an interstitial O2 molecule in amorphous In-Ga-Zn oxide (In:Ga:Zn = 1:2:1), charge -1, as a superoxide ion, with O bonded to Zn at 2.08 Å, Ga at 2.12 Å, and O bonded to In at 2.44 Å, In at 2.59 Å by r2SCAN (remark: a learned potential made the glass) -> r(O–O) 1.320 angstrom, highest harmonic vibrational frequency of the defect atoms (host fixed) 1189 cm⁻¹, average Bader charge of those O atoms -0.41 e
O interstitial in amorphous InGaZnO₄ (cooling rate 270 K/ps), charge 0, as a peroxide ion, with O bonded to Zn at 1.94 Å, Zn at 1.98 Å, and O bonded to Zn at 1.93 Å, In at 2.15 Å by r2SCAN (remark: a learned potential made the glass) -> r(O–O) 1.484 angstrom, highest harmonic vibrational frequency of the defect atoms (host fixed) 896 cm⁻¹, average Bader charge of those O atoms -0.70 e
interstitial O₂ in an amorphous In–Ga–Zn oxide with atomic ratio In:Ga:Zn = 4:1:1, charge -1, as a superoxide ion, with O bonded to In at 2.24 Å, In at 2.53 Å, and O bonded to Zn at 2.15 Å, In at 2.41 Å by r2SCAN (remark: a learned potential made the glass) -> r(O–O) 1.320 angstrom, highest harmonic vibrational frequency of the defect atoms (host fixed) 1179 cm⁻¹, average Bader charge of those O atoms -0.42 e
interstitial O₂ molecule in a-GaZnO with Ga:Zn = 1:1, charge -1, as a superoxide ion, with O bonded to Ga at 2.14 Å, and O bonded to Ga at 2.14 Å by r2SCAN (remark: a learned potential made the glass) -> r(O–O) 1.322 angstrom, highest harmonic vibrational frequency of the defect atoms (host fixed) 1184 cm⁻¹, average Bader charge of those O atoms -0.42 e
interstitial O₂ in an amorphous In–Ga–Zn oxide with atomic ratio In:Ga:Zn = 2:3:1, 0 charge state, spin-triplet O₂ molecule, neither O coordinated to a metal by r2SCAN (remark: a learned potential made the glass) -> r(O–O) 1.205 angstrom, highest harmonic vibrational frequency of the defect atoms (host fixed) 1614 cm⁻¹, average Bader charge of those O atoms -0.02 e
interstitial O₂ in an amorphous In–Ga–Zn oxide with atomic ratio In:Ga:Zn = 5:1:6, charge -2, as a peroxide ion, with O bonded to Zn at 2.07 Å, Zn at 2.10 Å, Zn at 2.29 Å, and O bonded to Zn at 2.03 Å, Zn at 2.21 Å by r2SCAN (remark: a learned potential made the glass; in a larger cell the conduction band may take its electrons) -> r(O–O) 1.501 angstrom, highest harmonic vibrational frequency of the defect atoms (host fixed) 856 cm⁻¹, average Bader charge of those O atoms -0.73 e
peroxide O-O bond arising from self-trapping of holes (net charge +2) in amorphous In-Ga-Zn-O with [In]:[Ga]:[Zn] = 5:1:3, charge +2, as a peroxide ion, with O bonded to Zn at 2.15 Å, In at 2.29 Å, In at 2.48 Å, and O bonded to In at 2.20 Å, In at 2.35 Å, Zn at 2.35 Å by r2SCAN (remark: a learned potential made the glass) -> r(O–O) 1.510 angstrom, highest harmonic vibrational frequency of the defect atoms (host fixed) 811 cm⁻¹, average Bader charge of those O atoms -0.71 e
interstitial O₂ molecule in a-InZnO with In:Zn = 2:1, charge -1, as a superoxide ion, with O bonded to In at 2.37 Å, In at 2.38 Å, and O bonded to In at 2.24 Å, In at 2.38 Å by r2SCAN (remark: a learned potential made the glass) -> r(O–O) 1.316 angstrom, highest harmonic vibrational frequency of the defect atoms (host fixed) 1183 cm⁻¹, average Bader charge of those O atoms -0.42 e
molecular O₂ at an interstitial site in a-Ga₂O₃, charge -2, as a peroxide ion, with O bonded to Ga at 1.92 Å, Ga at 2.07 Å, and O bonded to Ga at 2.02 Å, Ga at 2.04 Å by r2SCAN (remark: a learned potential made the glass) -> r(O–O) 1.461 angstrom, highest harmonic vibrational frequency of the defect atoms (host fixed) 922 cm⁻¹, average Bader charge of those O atoms -0.71 e
self-trapped holes (peroxide, charge state +2) in amorphous In-Ga-O (In:Ga = 1:2), charge +2, as a peroxide ion, with O bonded to In at 2.22 Å, In at 2.32 Å, and O bonded to Ga at 2.13 Å, In at 2.15 Å, In at 2.53 Å by r2SCAN (remark: a learned potential made the glass) -> r(O–O) 1.474 angstrom, highest harmonic vibrational frequency of the defect atoms (host fixed) 883 cm⁻¹, average Bader charge of those O atoms -0.71 e
interstitial O₂ in an amorphous In–Ga–Zn oxide with atomic ratio In:Ga:Zn = 10:1:1, charge 0, as a triplet O2 molecule, with O bonded to In at 2.61 Å, and O bonded to Zn at 2.40 Å by r2SCAN (remark: a learned potential made the glass) -> r(O–O) 1.217 angstrom, highest harmonic vibrational frequency of the defect atoms (host fixed) 1475 cm⁻¹, average Bader charge of those O atoms -0.10 e
O_i in a-In-Ga-Zn-O (In:Ga:Zn = 3:2:1), charge 0, as a peroxide ion, with O bonded to Ga at 1.89 Å, Ga at 2.06 Å, and O bonded to Ga at 2.08 Å, In at 2.15 Å, In at 2.34 Å by r2SCAN (remark: a learned potential made the glass) -> r(O–O) 1.448 angstrom, highest harmonic vibrational frequency of the defect atoms (host fixed) 938 cm⁻¹, average Bader charge of those O atoms -0.71 e